Simulation summary

1. Ni2In-type barium difluoride: r²SCAN total magnetic moment per atom 0.00 μ_B/atom
2. Na3AsS3 (trisodium trithioarsenite) in P2_13: r²SCAN total magnetic moment per atom 0.00 μ_B/atom
3. TbFeO3 (terbium orthoferrite) in Pnma: r2SCAN+U+rVV10 (remark: 4f moments left out) total magnetic moment per atom 0.00 μ_B/atom
4. lanthanum magnesium antimonide (LaMg2Sb2) in P-3m1: r2SCAN+rVV10 total magnetic moment per atom 0.00 μ_B/atom
5. InS3Si in P-31m: HSE06 total magnetic moment per atom 0.00 μ_B/atom
6. TmCrO3 in Pnma: r2SCAN+U (remark: 4f moments left out) total magnetic moment per atom 0.00 μ_B/atom
7. chalcopyrite MgSb2Sn: r2SCAN+rVV10 total magnetic moment per atom 0.00 μ_B/atom
8. B2Co2N3Y3 in I4/mmm: r²SCAN total magnetic moment per atom 0.00 μ_B/atom
9. CaLa3O4Se3 in Amm2: r²SCAN total magnetic moment per atom 0.00 μ_B/atom
10. potassium sodium iron oxide (K2NaFeO3) in Cmce: r²SCAN total magnetic moment per atom 0.00 μ_B/atom
11. enargite-type copper selenophosphate: r²SCAN total magnetic moment per atom 0.00 μ_B/atom
12. Si2Se in Pmmn: r²SCAN total magnetic moment per atom 0.00 μ_B/atom
13. intermetallic CaPtZn in Pnma: r²SCAN total magnetic moment per atom 0.00 μ_B/atom
14. In8SbAs7 in F-43m: r2SCAN+rVV10 total magnetic moment per atom 0.00 μ_B/atom
15. Li2O6SnTe in P-31c: r²SCAN total magnetic moment per atom 0.00 μ_B/atom
16. CaMoO3 in Pnma: PBEsol total magnetic moment per atom 0.00 μ_B/atom
17. strontium zinc oxide (Sr2Zn3O5) in Immm: HSEsol total magnetic moment per atom 0.00 μ_B/atom
18. NiO48P16Sn4Zn3 in P1: r²SCAN (remark: the magnetic order is undecided) total magnetic moment per atom 0.03 μ_B/atom
19. α-dirubidium telluride in Pnma: r²SCAN total magnetic moment per atom 0.00 μ_B/atom
20. AlS (aluminium monosulfide) in R3m: rev-vdW-DF2 total magnetic moment per atom 0.00 μ_B/atom
21. copper niobium oxide (CuNbO3) in C2: r²SCAN total magnetic moment per atom 0.00 μ_B/atom
22. zirconium zinc silicide (Zr6Zn23Si) in Fm-3m: r²SCAN total magnetic moment per atom 0.00 μ_B/atom
23. AsGd2O8V in I-4m2: r²SCAN (remark: the magnetic order is undecided) total magnetic moment per atom 0.00 μ_B/atom
24. hafnium tantalum telluride (HfTa2Te6) in C2/m: rev-vdW-DF2 total magnetic moment per atom 0.00 μ_B/atom
25. lithium manganese oxide (Li6Mn2O7) in C2/c: r2SCAN+U total magnetic moment per atom 0.00 μ_B/atom
26. lutetium titanium nitride (Lu4TiN5) in Immm: r²SCAN total magnetic moment per atom 0.00 μ_B/atom
27. intermetallic Ag2CdIn2Sn in R3m: r2SCAN+rVV10 total magnetic moment per atom 0.00 μ_B/atom
28. V5Ge in Cmmm: PBEsol total magnetic moment per atom 0.00 μ_B/atom
29. KGaTe2 in I-42d: HSE06+D3 total magnetic moment per atom 0.00 μ_B/atom
30. fluorite-type manganous fluoride: r²SCAN total magnetic moment per atom 0.00 μ_B/atom
31. intermetallic MgAuZn2 in P6_3mc: PBEsol total magnetic moment per atom 0.00 μ_B/atom
32. intermetallic LiSc2Au3 in P-3m1: r²SCAN total magnetic moment per atom 0.00 μ_B/atom